| Formula | Space group | Functional | Rms displacement along one axis at 0 K (La) [Å] | Rms displacement along one axis at 0 K (Ni) [Å] | Rms displacement along one axis at 0 K (In) [Å] |
|---|---|---|---|---|---|
| InLa2Ni2 | P4/mbm | r2SCAN meta-GGA | 0.039 | 0.059 | 0.044 |